Computed values

MgO, substitutional antimony on the magnesium site (Sb$_{\mathrm{Mg}}$), charge +3, no free-carrier scattering
functional: PBEsol (partly with r2SCAN force constants) + T-matrix and Boltzmann transport
remark: the same calculation in r2SCAN missed its lab check on dopants that give free carriers; the defect's scattering is probably a little low
threshold defect concentration (lowering the lattice thermal conductivity at 300 K by 10%): 1.8e+19 cm⁻³
threshold defect concentration (lowering the lattice thermal conductivity at 300 K by 50%): 2.3e+20 cm⁻³

a-Si$_{3}$N$_{4}$ with an areal density of 4.3 per nm² for NH$_{2}$ and 4.3 per nm² for NH, bis(2,4-dimethylpentadienyl)ruthenium adsorbed on a full inhibitor layer of acetylacetone (enol) (bound by Hacac + NH2* → C5H7O2* + NH3; 3.4 per nm²), 1.16 nm² cell
functional: transition-state theory on optB88-vdW//r2SCAN+rVV10
remark: not checked against measurements; one patch of a glass that a learned potential made; the slab has a lower form; with estimated vibrations
log10 of the rate constant of molecular desorption in s⁻¹ (150 °C): 9.4
log10 of the rate constant of molecular desorption in s⁻¹ (250 °C): 11.3
log10 of the rate constant of molecular desorption in s⁻¹ (350 °C): 12.5

the gas-phase dissociative electron attachment e⁻ + Al(OMe)3 → Al(OMe)2 + OCH3⁻
functional: PBE0-D3(BJ)//ωB97X-D3(BJ)
remark: not checked against measurements
thermochemical threshold energy at 0 K: 3.21 eV

Br2 adsorbed on Ru(0001), with a quarter layer of O in hcp hollows (2×2), coverage 0.99 per nm², reacted: split into 2 × Br (on Ru), 1 Br-Br bond opened
functional: vdW-DF2
shortest bond from adsorbate Br to surface Ru: 2.67 Å

substrate-free ZrO$_{2}$ film with a thickness of 8 cation layers, cut parallel to the (101) plane of the polar Pca21 crystal, polar axis c, in-plane lattice relaxed, with areas as cut, bare, faces named by its polarization as cut
functional: r2SCAN+rVV10
remark: not checked against measurements
energy of the crystal that it was cut from relative to the bulk monoclinic (P21/c) phase: 34.8 meV per cation

Mo(CH$_{2}$CHCHCH$_{2}$)$_{3}$* → Mo(CH$_{2}$CHCHCH$_{2}$)$_{2}$* + CH$_{2}$CHCHCH$_{2}$* on Mo(110)
functional: optB88-vdW//rev-vdW-DF2
remark: this method puts whole depositions too far uphill
reaction energy (each species adsorbed separately): -0.93 eV

GaInO$_{4}$Zn (space group R3m, #160), substitutional erbium on the zinc site (Er$_{\mathrm{Zn}}$), ordered model, charge +1, no free-carrier scattering, averaged over directions
functional: HSE06 (partly with r2SCAN force constants) + T-matrix and Boltzmann transport
remark: the same calculation in r2SCAN missed its lab check on dopants that give free carriers; the defect's scattering is probably a little low; the real, disordered material conducts heat much less well
threshold defect concentration (lowering the lattice thermal conductivity at 300 K by 10%): 2.1e+19 cm⁻³
threshold defect concentration (lowering the lattice thermal conductivity at 300 K by 50%): 5.4e+20 cm⁻³

SiO on Al-terminated Al$_{3}$Ta(110)
functional: r2SCAN+rVV10//rev-vdW-DF2
remark: the same calculation in rev-vdW-DF2 missed its lab check on binding energies
harmonic free energy of adsorption at 10 Pa (200 °C): -1.29 eV
harmonic free energy of adsorption at 10 Pa (300 °C): -1.04 eV
harmonic free energy of adsorption at 10 Pa (400 °C): -0.80 eV